r2SCAN+rVV10 with HSE06 band edges predicts that F-43m CdS(110) on I4/mmm Nd2O2Te(103) (remark: 4f levels left out) has a valence offset (film less substrate) of -1.43 eV and a conduction offset (film less substrate) of -1.49 eV. r2SCAN+rVV10 with HSE06 band edges predicts that a film of rhombohedral Ba2PCl(10-14) on trigonal Si3N4(10-10) has a valence offset (film less substrate) of 1.61 eV and a conduction offset (film less substrate) of -2.72 eV. r2SCAN+rVV10 predicts that Au(001)/WC-terminated W2C(110) has a work of separation of 2.87 J/m², a work of adhesion (at most twice the metal's surface energy) of 2.79 J/m², a contact angle of 0 degrees and a spacing of 1.61 Å. r2SCAN+rVV10 gives cubic ZrO2(111) deposited on cubic Cu2O(111) a work of separation of 1.30 J/m², a shortest distance across of 1.92 Å and an interface dipole of 0.06 eV. r2SCAN+rVV10 predicts that Au(111)/BaO(110) has a spacing of 2.77 Å. r2SCAN meta-GGA gives (010)-oriented NiSi contact on (001)-oriented silicon, with carbon substituted for silicon at the interface (sheet concentration of 0.84×10¹⁴ atoms/cm²) (remark: another sort of site lies lower; an idealized interface; this method failed its lab check) a segregation energy (from the interior of Si) of -0.77 eV, a segregation energy (from the interior of NiSi) of -2.66 eV and a shift of the electron barrier (doped less clean) of 0.02 eV. r2SCAN+rVV10 predicts that tetragonal BaO2(110) deposited on TiO2(110) (P42/mnm) has a work of separation of 0.51 J/m², a shortest distance across of 2.75 Å and an interface dipole of -1.79 eV. r2SCAN with HSE06 band edges predicts that the crystalline NiW–a-Al2O3 interface, interfacial oxygen 7 nm⁻² (remark: a learned potential made the glass; doubtful) has a hole barrier of 3.463 eV. r2SCAN+rVV10 predicts that cubic PrMg2(111) deposited on monoclinic MgV2O6(201) (remark: this method failed a lab check: work of separation) has a work of separation of 3.50 J/m². r2SCAN+rVV10 gives cubic BaZrO3(110) deposited on cubic Ni(110) (remark: this method missed its lab check) a static permittivity of the film's bulk crystal along the normal of 50.1 and an electronic permittivity of the film's bulk crystal along the normal of 4.51. r2SCAN with HSE06 band edges gives TiPdGe on top of GaN(000-1) (remark: this method failed its lab check) an electron barrier of 1.39 eV and a hole barrier of 1.76 eV. r2SCAN+rVV10 gives the TaS2/1L SnSe contact a unrelaxed work of separation of 0.441 J/m², a spacing of 3.058 Å, a work function of the contact of 6.115 eV and a change of vacuum level on adding the sheet of -1.198 eV. HSE06 + spin-orbit coupling predicts that ZnTe/MgSe0.75Te0.25 on InP(001) has an electron barrier from the first layer into the second of -0.441 eV, a hole barrier from the first layer into the second of 1.256 eV, a theoretical first layer's gap of 2.021 eV and a theoretical second layer's gap of 2.836 eV. r2SCAN with HSE06 band edges predicts that VN on AlAs(001) (remark: this method failed a lab check: a barrier's change between two contacts on one III–V crystal; this method failed a lab check: a barrier's change between two nitrides or other such compounds on Si or Ge) has an electron barrier of 1.14 eV and a hole barrier of 0.85 eV. HSE06 hybrid DFT predicts that Bi replacing Si at the interface between C49-TiSi2(131) and Si(111) (sheet concentration of 1.3×10¹⁴ atoms/cm²) (remark: the reference site may not be converged; an idealized interface; the same calculation in r2SCAN failed its lab check) has a segregation energy (from the interior of Si) of -1.24 eV, a segregation energy (from the interior of C49-TiSi2) of -2.42 eV and a partition energy (inside C49-TiSi2 less inside Si) of 1.18 eV. r2SCAN+rVV10 predicts that Fm-3m CaF2(111) on Fm-3m Au(111) (remark: this method missed its lab check) has an electronic permittivity of the film along the normal of 2.21. r2SCAN meta-GGA gives crystalline Pd3Hf on amorphous ZrO2 with 2 O/nm² between them (remark: a learned potential made the glass; this method failed its lab check) an effective work function of 4.104 eV. r2SCAN meta-GGA gives ZrNi3 on top of 6H-SiC(0001) an interface energy of 0.96 J/m². r2SCAN+rVV10 predicts that cubic ZnTe(110) deposited on orthorhombic GeS(100) has a work of separation of 0.25 J/m², a shortest distance across of 3.52 Å and an interface dipole of -0.06 eV. HSE06 hybrid DFT predicts that a film of tetragonal CuAlTe2(110) on tetragonal CuGaTe2(110), lattice match 3 (remark: this method missed its lab check) has a valence offset (film less substrate) of -0.25 eV and a conduction offset (film less substrate) of 0.65 eV. r2SCAN+rVV10 gives rhombohedral YOF(0001) deposited on orthorhombic PdF4(110) a work of separation of 0.41 J/m², a shortest distance across of 2.29 Å and an interface dipole of -1.80 eV. r2SCAN with HSE06 band edges predicts that Zr3Y on amorphous Al2O3 (remark: a learned potential made the glass; doubtful) has a hole barrier of 4.771 eV. Experimentally, the interface of GaAs with AlAs has a conduction band offset of 0.29 eV (AlAs's edge is the higher, 300 K). HSE06 hybrid DFT gives F-43m GaAs(110) on F-43m AlAs(110) (remark: this method missed its lab check) a conduction offset (film less substrate) of -0.09 eV. r2SCAN+rVV10 with HSE06 band edges gives a film of tetragonal SrGa4(101) on hexagonal WS2(0001) (remark: this method failed a lab check: a barrier's change between two metals on one substrate) an electron barrier of 0.38 eV and a hole barrier of 1.13 eV. r2SCAN meta-GGA gives a-Ta0.6Al0.4O1.8N0.2 on a 4H-SiC substrate (remark: a learned potential made the glass) an insulator density of 5.786 g/cm³ and an insulator's optical permittivity of 3.580. dielectric-dependent PBE0 predicts that amorphous AlScO3 on 4H-SiC (remark: a learned potential made the glass) has a theoretical insulator gap of 6.533 eV. r2SCAN+rVV10 predicts that Au(111)/ZnF2(110) has a spacing of 2.23 Å. r2SCAN+rVV10 predicts that orthorhombic CoB(110) deposited on hexagonal In2Se3(10-10) has a shortest distance across of 1.94 Å and an interface dipole of 0.42 eV. r2SCAN+rVV10 gives cubic MgPd(110) deposited on cubic AlSb(110) a shortest distance across of 2.46 Å and an interface dipole of -0.34 eV. r2SCAN+rVV10 predicts that orthorhombic Ni2Ge(101) deposited on monoclinic La2Si2O7(001) (remark: this method failed a lab check: work of separation) has a work of separation of 0.93 J/m². HSE06 hybrid DFT predicts that (0001)-oriented Y3Si5 contact on (111)-oriented silicon, with gallium substituted for silicon at the interface (sheet concentration of 1.3×10¹⁴ atoms/cm²) (remark: a nearly equal site gives another shift; an idealized interface; the same calculation in r2SCAN failed its lab check) has an electron barrier of 0.46 eV and a hole barrier of 0.69 eV. r2SCAN+rVV10 predicts that the Hf(0001)/1L MoSSe (S side down) contact has a unrelaxed work of separation of 3.396 J/m², a spacing of 1.742 Å, a work function of the contact of 4.510 eV and a change of vacuum level on adding the sheet of -0.188 eV.